Computed values

pseudomorphic titanium on magnesium (0001) by rev-vdW-DF2 (remark: the same calculation in r2SCAN+rVV10 missed its lab check on wetting) -> film growth energy per atom for ML 1 with unstrained bulk metal as the reference (negative sign = wetting) 1.24 eV, energy per atom to add ML 2, referenced to strain-free bulk metal -0.18 eV, difference in surface energy between the 1 ML-covered and clean substrate, film atoms referenced to the bulk metal 2.26 J/m², E<sub>b</sub> per atom at 1 ML vs. free atoms (positive = bound) 4.14 eV, energy per film atom to move the first monolayer from on top of the substrate to just below its top layer -0.56 eV
pseudomorphic aluminum on palladium (111) by rev-vdW-DF2 (remark: the same calculation in r2SCAN+rVV10 missed its lab check on wetting) -> film growth energy per atom for ML 1 with unstrained bulk metal as the reference (negative sign = wetting) -1.04 eV, energy per atom to add ML 2, referenced to strain-free bulk metal -0.13 eV, energy per atom to add ML 3, referenced to strain-free bulk metal 0.06 eV, difference in surface energy between the 1 ML-covered and clean substrate, film atoms referenced to the bulk metal -2.52 J/m², E<sub>b</sub> per atom at 1 ML vs. free atoms (positive = bound) 4.39 eV, energy per film atom to move the first monolayer from on top of the substrate to just below its top layer -0.82 eV
pseudomorphic zinc on tantalum (100) by rev-vdW-DF2 (remark: the same calculation in r2SCAN+rVV10 missed its lab check on wetting) -> film growth energy per atom for ML 1 with unstrained bulk metal as the reference (negative sign = wetting) -0.75 eV, energy per atom to add ML 2, referenced to strain-free bulk metal -0.09 eV, energy per atom to add ML 3, referenced to strain-free bulk metal -0.02 eV, difference in surface energy between the 1 ML-covered and clean substrate, film atoms referenced to the bulk metal -1.11 J/m², E<sub>b</sub> per atom at 1 ML vs. free atoms (positive = bound) 1.86 eV, energy per film atom to move the first monolayer from on top of the substrate to just below its top layer 1.52 eV
pseudomorphic ruthenium on vanadium (110) by r2SCAN+rVV10 (remark: this method missed its lab check on wetting; the program warned about an electronic state; the slab's magnetism may be an artefact) -> film growth energy per atom for ML 1 with unstrained bulk metal as the reference (negative sign = wetting) -0.34 eV, difference in surface energy between the 1 ML-covered and clean substrate, film atoms referenced to the bulk metal -0.86 J/m², E<sub>b</sub> per atom at 1 ML vs. free atoms (positive = bound) 7.01 eV